Simulation summary

The Si-O pair (Si_Hf–O_i) in ordered Hf0.5Zr0.5O2 (space group Pc) (polar orthorhombic phase, Hf and Zr in alternate (001) planes, charge +1, spin 1/2, about C1 symmetry, nucleus: O with 2 Zr at 2.11 to 2.29 Å and 2 Hf at 2.16 to 2.27 Å, 3.51 Å from the atom with the most spin) was studied in r2SCAN on HSE06 geometries (remark: this charge is never the stable one), where its eQV_zz/h at the ¹⁷O nucleus equals -1.46 MHz and its spin density integrated over the atom's Voronoi cell equals 0.035 electrons.
Pb on Hf's site in monoclinic HfO2 (space group P21/c) (charge +1, spin 1/2, about C1 symmetry, nucleus: O with 3 Hf at 2.05 to 2.13 Å, 2.66 Å from the atom with the most spin) was studied in PBEsol on HSE06 geometries (remark: the sign means little, as η is near 1), where its eQV_zz/h at the ¹⁷O nucleus equals 0.77 MHz.
Ga on Al's site next to Si on Al's site in α-Al2O3 (space group R-3c) (charge 0, spin 1/2, about C3 symmetry, nucleus: O with 3 Al at 1.81 to 1.91 Å and 1 Ga at 1.96 Å, 1.96 Å from the atom with the most spin, mean of 3 alike) was studied in r2SCAN on HSE06 geometries (remark: this charge is never the stable one), where its eQV_zz/h at the ¹⁷O nucleus equals 1.72 MHz and its spin density integrated over the atom's Voronoi cell equals 0.112 electrons.
Ga on Mg's site next to Ti on Mg's site in MgO (space group Fm-3m) (charge -1, spin 1, about C2v symmetry, nucleus: O with 5 Mg at 1.97 to 2.15 Å, 3.63 Å from the atom with the most spin, mean of 2 alike) was studied in r2SCAN on HSE06 geometries, where its eQV_zz/h at the ¹⁷O nucleus equals 0.71 MHz and its spin density integrated over the atom's Voronoi cell equals 0.003 electrons.